Simulation summary

| compound | space group | case | functional | remark | result |
|---|---|---|---|---|---|
| hexagonal Zr₄AlInN₂ | P6̄m2 | lattice parameters set to Ti₄AlInN₂ values | PBEsol | - | density of states within about 0.2 eV of the Fermi level 0.331 states/eV per atom |
| SnSi3CGe3 | Pmm2 | - | PBEsol+D3(BJ) | - | density of states within about 0.2 eV of the Fermi level 0.121 states/eV per atom |
| orthorhombic Mn₂FeNi₉ | Cmmm | under biaxial strain of +1% in the (001) plane | MEAM (force field) | - | volume 11.4 Å³ per atom |
| monoclinic ZrO₂ | P2₁/c | under biaxial strain of -1.5% in the (001) plane | PBE | doubtful | hole mass (harmonic mean over directions) 3.073 m_e |
| orthorhombic Ba₃Ti₂SnO₉ | Amm2 | - | MACE-MPA-0 (machine-learned potential) | - | volume 13.6 Å³ per atom |
| rhombohedral TiCrO₃ | R32 | +3% biaxial strain parallel to (0001), zero out-of-plane strain | PBE | - | largest spin moment on one atom 2.222 μB; energy relative to the unstrained cell 23.65 meV/atom; mean in-plane stress, positive in tension 11.84 GPa |
| rhombohedral MgZn₄O₅ | R3̄m | under biaxial strain of -1.5% in the (0001) plane | MACE-MPA-0 (machine-learned potential) | - | energy relative to the unstrained cell 4.800 meV/atom; mean in-plane stress, positive in tension -5.181 GPa |
| NaAlSi | P4/nmm | +2.25% biaxial strain in the (001) plane, other dimensions held | PBEsol | without LO-TO splitting | highest zone-center phonon 379 cm⁻¹ |
| monoclinic Hf₅S₆Se₄ | Cm | under biaxial strain of -3% in the (001) plane | PBE+D3(BJ) | - | lattice constant a 30.57 Å; lattice constant b 3.540 Å; lattice constant c 5.991 Å; density 7.174 g/cm³; mean distance to the nearest neighbour 2.546 Å; shortest distance from Hf to its first shell of neighbours 2.508 Å |
| hexagonal TaLuS₂ | P6̄m2 | - | PBE | - | lowest optical phonon at the zone centre (negative if imaginary) -31.14 cm⁻¹ |
| trigonal MoReSSe₃ | P3m1 | 1 GPa | PBE+D3(BJ) | - | lattice constant a 3.227 Å; lattice constant c 12.33 Å; density 8.226 g/cm³; mean distance to the nearest neighbour 2.475 Å; shortest distance from Re to its first shell of neighbours 2.370 Å; longest distance from Re to its first shell of neighbours 2.559 Å |
| monoclinic Hg₁₀SSe₈Te | Cm | - | PBEsol | - | mean distance from the Hg site to its 4 nearest neighbours 2.668 Å |
| tetragonal LiAuSb | P4/nmm | - | LDA | - | volume 21.0 Å³ per atom |
| SrTaO3 | Pm-3m | on the lattice of BaTaO3 | MACE-MPA-0 (machine-learned potential) | - | bulk modulus 138 GPa |
| orthorhombic Ag₃Cu₃Sn₂ | Pmm2 | under biaxial strain of -3% in the (001) plane | PET-OMat-S (machine-learned potential) | - | energy relative to the unstrained cell 7.041 meV/atom; mean in-plane stress, positive in tension -2.368 GPa |
| monoclinic Ge₃Si₅ | Cm | -0.75% axial strain in the [100] direction | Tersoff (force field) | - | energy relative to the unstrained cell 0.590 meV/atom; uniaxial stress, positive in tension -1.203 GPa |